{"compound": "(110)-oriented YCa₄Se₅ surface", "space_group": "I4/mmm, tetragonal", "system": "11.6 Å film", "method": "DFT (PBEsol)", "density of states N(E) averaged over approximately EF ± 0.2 eV [states/eV per atom]": 0.170}
{"compound": "(001)-oriented Nb₂Zr₂C₃ surface", "space_group": "C2/m, monoclinic", "system": "10.7 Å film", "method": "DFT (r2SCAN)", "density of states N(E) averaged over approximately EF ± 0.2 eV [states/eV per atom]": 0.575}
{"compound": "AlScGe", "system": "(100) thin film, about 8 Å thick (on the ordered crystal's own axes), with Ga for the outermost Al", "method": "SCAN+rVV10", "density of states N(E) averaged over approximately EF ± 0.2 eV [states/eV per atom]": 0.456}
{"compound": "CoNiZnGe", "space_group": "F-43m", "system": "(110) surface, 4.0 Å film", "method": "DFT (r2SCAN)", "density of states N(E) averaged over approximately EF ± 0.2 eV [states/eV per atom]": 0.435, "near-EF spin polarization [%]": -15.03, "largest local spin magnetic moment μ_spin [μ_B]": 1.759}
{"compound": "PtRhMo", "space_group": "I4mm, tetragonal", "method": "hybrid DFT (HSE06)", "density of states N(E) averaged over approximately EF ± 0.2 eV [states/eV per atom]": 0.624, "mean magnitude of the group velocity on the Fermi surface [10⁵ m/s]": 6.127}
{"compound": "NbWMo", "space_group": "C2/m", "system": "(001) surface, 9.0 Å film", "method": "hybrid DFT (HSE06)", "density of states N(E) averaged over approximately EF ± 0.2 eV [states/eV per atom]": 0.534}
{"compound": "(112̄0)-oriented SnAuAs surface", "space_group": "P3m1, trigonal", "system": "3.9 Å film", "method": "DFT (PBEsol)", "density of states N(E) averaged over approximately EF ± 0.2 eV [states/eV per atom]": 0.652}
{"compound": "(100)-oriented SnTiZr surface", "space_group": "I4/mmm, tetragonal", "system": "4.0 Å film", "method": "DFT (r2SCAN)", "density of states N(E) averaged over approximately EF ± 0.2 eV [states/eV per atom]": 1.040, "near-EF spin polarization [%]": 27.77}